First-principles data

Task: estimate the LDA result for GaAlAsSb (Pmc21) (remark: doubtful: it includes the strain energy of another functional's geometry).
Answer: ΔE_f -0.22 eV per atom